DFT results

When Pt6Ni5Zn (Immm) is calculated with PBEsol, the lattice parameter along the a axis is 3.822 Å, the b-axis lattice constant is 7.151 Å, the c lattice constant is 11.44 Å, the crystal density is 16.25 g/cm3, the ⟨d_NN⟩ is 2.597 Å and the minimum distance between any two atoms is 2.593 Å.
When Sc3Y2LaO9 (Cm, monoclinic) is calculated with LDA (remark: doubtful: it includes the strain energy of another functional's geometry), the E_form is -3.8 eV per atom.
We ran r²SCAN on As substituting for P (site 1 of 2) in Cu3P2O8 (R3) (1 in 4) (remark: not the ground state) and found that its net spin magnetisation per cell is 6 μ_B and its largest local magnetic moment (spin contribution) is 0.699 μ_B.
When a neutral V_S center in IrCsS2 (P63/mmc, hexagonal) (relative to the pure elements, supercell of 32 atoms) is calculated with PBEsol, the energy of formation is 3.1 eV.
We ran PBEsol on a neutral V_Tl center in HfCuTlSe3 (Cmcm, orthorhombic) (36 atoms/cell) and found that its calculated widest band gap in the vicinity of the Fermi level is 0.430 eV and its calculated occupied-unoccupied gap is 0.000 eV.
We ran LDA on an AlGa2Mg3(010) slab (Ibam, orthorhombic) (7.1 Å thick film) and found that its D(E) averaged from about 0.2 eV below to about 0.2 eV above E_F is 0.436 states/eV per atom.
We ran PBEsol on a neutral Na vacancy in NaIO3 (Pnma) (40-atom cell) and found that its calculated widest band gap in the vicinity of the Fermi level is 2.670 eV and its calculated occupied-unoccupied gap is 0.730 eV.
When an As_Bi center in BiMnNa (P4/nmm, tetragonal) (1/8 substitution) is calculated with MS-B86bl, the net spin magnetisation per cell is 0.002 μ_B and the largest local magnetic moment (spin contribution) is 3.986 μ_B.
We ran r²SCAN on an Y_La center in Zn2ScLa (P4/mmm, tetragonal) (1/8 substitution) and found that its D(E) averaged from about 0.4 eV below to about 0.4 eV above E_F is 0.846 states/eV per atom.
We ran r²SCAN on AlK2F6 (P-3m1, trigonal) and found that its V/N is 14 Å^3/atom.
We ran rev-vdW-DF2 on ordered SnTe0.125S0.875 (Cm, monoclinic) and found that its electron effective mass is 0.24 mₑ.
We ran r²SCAN on ZrKF5 (Immm, orthorhombic) and found that its calculated widest band gap in the vicinity of the Fermi level is 6.787 eV and its calculated occupied-unoccupied gap is 6.787 eV.